Computed values

Zr₄C₃N [Pm-3m] / r²SCAN / modulus of elasticity in shear: 184 GPa / elastic modulus (E): 440 GPa
Nb₃Cu [P4/nmm] / r²SCAN / modulus of elasticity in shear: 40 GPa / elastic modulus (E): 110 GPa
Ta₂Co₂GaSb [Pmc2₁] / r2SCAN+rVV10 / modulus of elasticity in shear: 64 GPa / elastic modulus (E): 170 GPa
MnGe₂O₆ [P4₂/mnm] / r²SCAN / modulus of elasticity in shear: 144 GPa / elastic modulus (E): 364 GPa
Si₃₅C₃₇ [P-4m2] / r²SCAN / modulus of elasticity in shear: 205 GPa / elastic modulus (E): 475 GPa
CsIr₃O₆ [Cmcm] / r²SCAN / modulus of elasticity in shear: 26 GPa / elastic modulus (E): 69 GPa
La₃Bi₂Se [P-3m1] / r2SCAN+rVV10 / modulus of elasticity in shear: 33 GPa / elastic modulus (E): 84 GPa
scandium monogermanide [Pnma] / r²SCAN / modulus of elasticity in shear: 69 GPa / elastic modulus (E): 167 GPa
PtAu₂ [P-3m1] / r2SCAN+D4 / modulus of elasticity in shear: 39 GPa / elastic modulus (E): 110 GPa
Li₂Al₂VO₅ [P-1] / r2SCAN+U / modulus of elasticity in shear: 116 GPa / elastic modulus (E): 282 GPa
LiTaIrIn [F-43m] / r²SCAN / modulus of elasticity in shear: 83 GPa / elastic modulus (E): 214 GPa
TaW₂MoN₆ [Cmcm] / GGA-PBEsol / modulus of elasticity in shear: 178 GPa / elastic modulus (E): 434 GPa
Li5Rh3In8 [Pm-3m] / r²SCAN / modulus of elasticity in shear: 37 GPa / elastic modulus (E): 96 GPa
CaVO₂ [I4₁/amd] / r2SCAN+U / modulus of elasticity in shear: 91 GPa / elastic modulus (E): 227 GPa
Sc₄N₃H₃ [P-3m1] / r²SCAN / modulus of elasticity in shear: 93 GPa / elastic modulus (E): 228 GPa
Zr₄N₅H [I4] / r²SCAN / modulus of elasticity in shear: 137 GPa / elastic modulus (E): 339 GPa
Ga₂SbSe [P-3m1] / r2SCAN+D4 / modulus of elasticity in shear: 20 GPa / elastic modulus (E): 50 GPa
ZnGa₂P₂S [Pmn2₁] / r²SCAN / modulus of elasticity in shear: 49 GPa / elastic modulus (E): 123 GPa
GeAsSe [Pnna] / r2SCAN+rVV10 / modulus of elasticity in shear: 17 GPa / elastic modulus (E): 43 GPa
PdO2 [Pnnm] / r2SCAN+rVV10 / modulus of elasticity in shear: 55 GPa / elastic modulus (E): 139 GPa
half-Heusler TiPtSn / r²SCAN / modulus of elasticity in shear: 63 GPa / elastic modulus (E): 166 GPa
LaBiO₃ [P4/nmm] / r2SCAN+U / modulus of elasticity in shear: 31 GPa / elastic modulus (E): 76 GPa
Li₅AgO₄ [Fddd] / r²SCAN / modulus of elasticity in shear: 44 GPa / elastic modulus (E): 113 GPa
TbPdIn [P-62m] / r²SCAN / modulus of elasticity in shear: 25 GPa / elastic modulus (E): 70 GPa